compound	symmetry	case	method	low-frequency dielectric constant	experimental value
w-BN	P6_3mc, #186	+3% uniaxial strain along [0001], other dimensions held	PBEsol+D3(BJ)	7.0	unstrained BN (hexagonal, P63/mmc): static permittivity = 4.15 (ceramic, 298 K, hot-pressed, 100 Hz to 100 MHz)